[r²SCAN ΔSCF on r²SCAN+rVV10 geometries] gaseous pentakis(dimethylamido)tantalum (Ta(NMe2)5), Ta atom (bonded to 5 N), isolated, in vacuum (remark: its lab check passed, but lacked some of these elements; its calibration, in a metal, may not carry over; less sure for a transition metal in a compound): core-level Ta 4f7/2 binding energy (from the vacuum level, calibrated to one measured line) = 29.38 eV
[RPBE ΔSCF on r²SCAN+rVV10 geometries] clean, distorted cubic TaN(100) surface, surface Ta atom (bonded to H and 5 N; 0.5 Å below the adsorbate-free surface's top heavy atom; one of 3 alike) beside reacted trisilylamine (split into SiH2 (on N and Ta), 3 × H (on Ta) and H4NSi2 (on N and Ta)), 0.65 nm⁻² coverage (remark: its lab check passed, but had no case like this; the thin slab distorts; the surface is metastable, as it has a lower form; the slab is probably too thin, so it may be 0.4 eV off; its calibration, in a metal, may not carry over; other products may be lower): core-level Ta 4f7/2 binding energy (from the Fermi level, calibrated to one measured line) = 23.50 eV
[PBEsol ΔSCF on r²SCAN+rVV10 geometries] amorphous InGaZnO4 with 6.9 OH per nm², Ta atom (in Cl4Ta; bonded to 4 Cl, and to 2 O of the surface) of reacted TaCl5 (split into Cl4Ta (on In and O) and Cl (on Ga)), coverage 0.86 per nm² (remark: its lab check passed, but had no case like this; one small patch, and a learned potential made the glass; the surface is metastable, as it has a lower form; its calibration, in a metal, may not carry over; other products may be lower; less sure for a transition metal in a compound): core-level Ta 4f7/2 binding energy (from the vacuum level of the adsorbate-free surface, calibrated to one measured line) = 30.67 eV
[PBEsol ΔSCF on r²SCAN+rVV10 geometries] Ir(111) with a quarter monolayer of O adsorbed at fcc hollows in a (2×2) pattern, Ta atom (in C10H28N5Ta; bonded to 5 N, and to O of the surface) of reacted Ta(NMe2)5 (split into C10H28N5Ta (on Ir and O) and 2 × H (on Ir)), 0.98 nm⁻² coverage (remark: its lab check passed, but had no case like this; its calibration, in a metal, may not carry over; other products may be lower; less sure for a transition metal in a compound): core-level Ta 4f7/2 binding energy (from the Fermi level, calibrated to one measured line) = 23.90 eV
[r²SCAN ΔSCF on r²SCAN+rVV10 geometries] α-Al₂O₃ (0001) (hydroxylated, bridging OH: 15.3 nm⁻²), Ta atom (in C8H24N4Ta; bonded to 4 N, and to O of the surface) of the adsorbed product of the step O-H* + Ta(NMe2)5 → O-Ta(NMe2)4* + HNMe2, 0.73 nm⁻² coverage (remark: its lab check passed, but had no case like this; its calibration, in a metal, may not carry over; the product may have lower forms; less sure for a transition metal in a compound): core-level Ta 4f7/2 binding energy (from the vacuum level of the adsorbate-free surface, calibrated to one measured line) = 28.93 eV
[r²SCAN ΔSCF on r²SCAN+rVV10 geometries] pristine tantalum (110) substrate, surface Ta atom (bonded to 10 Ta, and to C and O of the adsorbate; 0.1 Å above the adsorbate-free surface's top heavy atom; one of 4 alike) beside the adsorbed product of the step Ru(dmbd)(CO)3 → Ru(dmbd)(CO)2* + CO* (dmbd = 2,3-dimethylbutadiene), 0.81 nm⁻² coverage (remark: its lab check passed, but had no case like this; the product may have lower forms): core-level Ta 4f7/2 binding energy (from the Fermi level, calibrated to one measured line) = 22.25 eV, core-level Ta 4f7/2 binding-energy shift (relative to the substrate's own line) = 0.68 eV, initial-state part of the Ta 4f7/2 shift (relative to the substrate's own line) = 0.73 eV, final-state (screening) part of the Ta 4f7/2 shift (relative to the substrate's own line) = -0.05 eV
[PBEsol ΔSCF on r²SCAN+rVV10 geometries] (101) face of alpha-cristobalite SiO₂ carrying 4.9 hydroxyls per square nanometre as single silanols, Ta atom (in C6H21HfN3O4Ta; bonded to 4 O, and to 2 O of the surface) of the adsorbed product of the step Ta-O-H* + Hf(NMe2)4 → Ta-O-Hf(NMe2)3* + HNMe2 (earlier: TaCl5 binds at O-H and loses Cl as HCl, then H2O replaces the grafted group's Cl with OH, releasing HCl (four times)), 0.61 nm⁻² coverage (remark: its lab check passed, but had no case like this; its calibration, in a metal, may not carry over; the product may have lower forms; less sure, as electrons probably drifted into a level that the hole pulls down; less sure for a transition metal in a compound): core-level Ta 4f7/2 binding energy (from the vacuum level of the adsorbate-free surface, calibrated to one measured line) = 31.19 eV
[HSE06 ΔSCF on r²SCAN+rVV10 geometries] amorphous HfO₂ with a surface OH density of 6.7 nm⁻², Ta atom (bonded to 5 Cl, and to O of the surface) of intact adsorbed TaCl5, 0.84 nm⁻² coverage (remark: its lab check passed, but had no case like this; one small patch, and a learned potential made the glass; its calibration, in a metal, may not carry over; a bond of the surface opens; less sure for a transition metal in a compound): core-level Ta 4f7/2 binding energy (from the vacuum level of the adsorbate-free surface, calibrated to one measured line) = 31.25 eV
[r²SCAN ΔSCF on r²SCAN+rVV10 geometries] bare Mo(110), Ta atom (bonded to 5 Cl, and to 2 Mo of the surface) of intact adsorbed TaCl5, coverage 0.89 per nm² (remark: its lab check passed, but had no case like this; its calibration, in a metal, may not carry over; at best metastable, as a reacted form is lower; less sure for a transition metal in a compound): core-level Ta 4f7/2 binding energy (from the Fermi level, calibrated to one measured line) = 23.66 eV
[HSE06 ΔSCF on r²SCAN+rVV10 geometries] clean Si(100)-p(2×2) with buckled dimers, Ta atom (bonded to 5 Cl, and to Si of the surface) of intact adsorbed TaCl5, 0.85 nm⁻² coverage (remark: its lab check passed, but had no case like this; partly dissociated, with a bond stretched by over 18%; its calibration, in a metal, may not carry over; at best metastable, as a reacted form is lower; less sure, as electrons probably drifted into a level that the hole pulls down; less sure for a transition metal in a compound): core-level Ta 4f7/2 binding energy (from the vacuum level of the adsorbate-free surface, calibrated to one measured line) = 30.68 eV
[r²SCAN ΔSCF on r²SCAN+rVV10 geometries] bare Rh(111), Ta atom (bonded to 5 Cl, and to 3 Rh of the surface) of intact adsorbed TaCl5, coverage 1.01 per nm² (remark: its lab check passed, but had no case like this; its calibration, in a metal, may not carry over; less sure for a transition metal in a compound): core-level Ta 4f7/2 binding energy (from the Fermi level, calibrated to one measured line) = 24.35 eV
[RPBE ΔSCF on r²SCAN+rVV10 geometries] clean RuAl(110) slab, Ta atom (bonded to 5 F, and to 2 Ru and Al of the surface) of intact adsorbed TaF5, 1.00 nm⁻² coverage (remark: its lab check passed, but had no case like this; its calibration, in a metal, may not carry over; less sure for a transition metal in a compound): core-level Ta 4f7/2 binding energy (from the Fermi level, calibrated to one measured line) = 25.15 eV